DFT results

MnTiO4 (space group P2_1/c), sulfur-for-oxygen substitution (next to 1 Mn and 2 Ti), 1 in 24 by OFR2 => total spin moment ms of the cell 0.000 Bohr magnetons, largest local spin magnetic moment μ_spin 2.626 Bohr magnetons
InAg5Sr, slab model of the (100) surface, about 7 Å thick by LDA => near-Fermi-level density of states (DOS, window half-width ≈ 0.2 eV) 0.363 states/eV per atom
Ca4AlSn3 (space group I4/mcm), (101) surface, 10.6 Å film by HSE06 => calculated electronic band gap 0.4 eV
MnSrTeO6 (space group P312), neutral manganese self-interstitial, 27-atom cell by r2SCAN => maximum atomic displacement in the host lattice 0.248 Å
IrSc2 (space group Fd-3m), tungsten-for-scandium substitution (6-fold site), 1 in 16 by optB86b-vdW (remark: doubtful: it includes the strain energy of another functional's geometry) => substitution energy 1.2 eV
TiMoS2Se2 (space group Pm), I substituting for S (site 3 of 4), 25% I by HISS => near-Fermi-level density of states (DOS, window half-width ≈ 0.4 eV) 0.392 states/eV per atom
VMnCsCl6 (space group P312) by MACE-MPA-0 (machine-learned potential) => modulus of rigidity (Hill average) 6.88 GPa, isotropic Young's modulus in the Voigt–Reuss–Hill (VRH) scheme 18.14 GPa, elastic modulus C11 37.69 GPa, elastic modulus C12 17.16 GPa, elastic modulus C13 7.61 GPa, elastic modulus C33 20.11 GPa
Pd3Fe (space group R-3m), (11-20) surface, 4.1 Å film by r2SCAN => calculated electronic band gap 0.0 eV [expt.: bulk Pd3Fe (Pm-3m): band gap = 0 eV (a metal, no gap)]
YCaSeS (space group R3m), (11-20) surface, 7.9 Å film by r2SCAN => vacuum work function 2.4 eV
Ta3AsP2 (space group P-6m2), (11-20) surface, 8.3 Å film by HSE06 => calculated electronic band gap 0.0 eV
SnZn4La2Ge3 (space group P-4m2) by PBEsol => near-Fermi-level density of states (DOS, window half-width ≈ 0.4 eV) 0.424 states/eV per atom
TiNi3Y2Ge4 (space group C222), silicon-for-germanium substitution (site 1 of 3), 1 in 12 by r2SCAN => cell parameter a 5.663 Å, unit-cell edge length b 5.668 Å, lattice parameter c 10.29 Å, mean distance between the dopant and its 4 nearest neighbours 2.306 Å, ΔV/V (per-atom volumes) -0.604 %
In6PAs2Sb3 (space group P3m1), silicon-for-arsenic substitution (site 2 of 2), 1 in 6 by PBEsol => substitution energy 1.2 eV
VCoS3 (space group P2_1/m), (1 0 0) surface, 5.8 Å film by HSE06 => vacuum work function 6.1 eV
TiMgLi2O4 (space group I-4m2), (1 0 0) surface, 10.1 Å film by WC => electron affinity (EA) 3.6 eV
zinc blende InN, chlorine-for-nitrogen substitution, 1 in 16 by r2SCAN (remark: doubtful: the moment doesn't fit the electron count, so bands are partly filled on this k-mesh) => total spin moment ms of the cell 0.559 Bohr magnetons, largest local spin magnetic moment μ_spin 0.021 Bohr magnetons
Zn4HgSSe4 (space group F222) by optPBE-vdW => strong-absorption onset (α = 10 μm⁻¹) 1.820 eV, power reflection coefficient at 589 nm 25.83 %, refractive index at 589 nm 2.906, imaginary refractive index (589 nm) 0.645, refractive index at 193 nm 1.955, imaginary refractive index (193 nm) 1.762
CuAgScY (space group F-43m) by PBEsol => E_form -0.2 eV atom⁻¹
MnZrSr2O6 (space group Fm-3m) by DD-RSH-CAM (remark: not the ground state) => magnetic moment 0.3 μB/atom
Pb7S6Se (space group R-3), neutral Se-on-S antisite, 28-atom cell by HSE06 => average outward displacement of the defect's nearest neighbors 0.052 Å, maximum atomic displacement in the host lattice 0.091 Å
Ni4HfSi2 (space group P4_2/mnm), tin-for-silicon substitution, 1 in 8 by r2SCAN => near-Fermi-level density of states (DOS, window half-width ≈ 0.4 eV) 0.713 states/eV per atom
Li2S (space group P63/mmc), (11-20) surface, 5.8 Å film by PBEsol => ionization potential 5.0 eV
CaHf4Zn5 (space group P4/mmm), (110) surface, 4.7 Å film by LDA => near-Fermi-level density of states (DOS, window half-width ≈ 0.2 eV) 1.183 states/eV per atom
BaSi2 (space group C2/m), Ge substituting for Si (site 2 of 2), 1 in 16 by PBEsol => cell parameter a 12.18 Å, unit-cell edge length b 4.182 Å, lattice parameter c 7.179 Å, mean distance between the dopant and its 3 nearest neighbours 2.492 Å, ΔV/V (per-atom volumes) 0.532 %